We ran r²SCAN on Ca2Pt2Sn3 (C2/m) and found that its 5d-projected electron count per Pt site in the occupied bands is 9.2, its platinum 5d band centre (filled states only, Fermi level at zero) is -3.57 eV, its 5s-projected electron count per Sn site in the occupied bands is 1.5, its tin 5s band centre (filled states only, Fermi level at zero) is -7.71 eV, its 5p-projected electron count per Sn site in the occupied bands is 3.0 and its tin 5p band centre (filled states only, Fermi level at zero) is -3.31 eV.
We ran r²SCAN+rVV10 on KScSeTe (R3m, rhombohedral) and found that its absolute value of eQV_zz/h at the scandium nucleus is 0.418 MHz, its Sc NQR frequency ν_NQR (highest line) is 0.090 MHz, its tellurium electric field gradient (V_zz) is -0.162 ×10²¹ V/m², its EFG asymmetry parameter η at the Te site is 0.00, its selenium electric field gradient (V_zz) is -1.79 ×10²¹ V/m² and its EFG asymmetry parameter η at the Se site is 0.00.
We ran HSE on AgCrF5 (C2/m, monoclinic) and found that its calculated band gap E_g is 2.15 eV.
When AgCd2CoF8 (Cmmm) is calculated with r²SCAN+U, the formation energy from the elements is -2.15 eV/atom.
When Ba3OSb (Cmcm, orthorhombic) is calculated with r²SCAN+rVV10, the 2p-projected electron count per O site in the occupied bands is 5.3 and the oxygen 2p band centre (filled states only, Fermi level at zero) is -3.58 eV.
When Br6PbTl4 (R-3c, rhombohedral) is calculated with r²SCAN+rVV10, the mean Tl Bader volume is 32.5 Å^3, the mean Pb Bader volume is 23.4 Å^3 and the mean Br Bader volume is 36.8 Å^3.
We ran r²SCAN on F8GdHoLi2 (I-4, tetragonal) and found that its average volume per atom is 12.0 A^3/atom.
When In2LaSb (P4/mmm, tetragonal) is calculated with r²SCAN+rVV10, the 5d-projected electron count per La site in the occupied bands is 2.4, the lanthanum 5d band centre (filled states only, Fermi level at zero) is -2.68 eV, the 4f-projected electron count per La site in the occupied bands is 0.2, the lanthanum 4f band centre (filled states only, Fermi level at zero) is -1.23 eV, the 5s-projected electron count per In site in the occupied bands is 1.3 and the indium 5s band centre (filled states only, Fermi level at zero) is -5.03 eV.
When Bi2CeMnO6 (R3, rhombohedral) is calculated with HSE, the calculated smallest direct gap is 2.58 eV and the calculated band gap including spin-orbit coupling is 2.50 eV.
We ran r²SCAN on La2Pt3AuAs4 (P-4m2) and found that its N(E_F) is 0.30 per eV per atom.
When Co2SiZr2 (Cmmm, orthorhombic) is calculated with r²SCAN, the average QTAIM charge of Zr is 1.44 e, the average QTAIM charge of Co is -1.09 e and the average QTAIM charge of Si is -0.70 e.
When Au2BiPd (F-43m, cubic) is calculated with r²SCAN, the Fermi-level DOS including spin-orbit effects is 0.25 per eV per atom.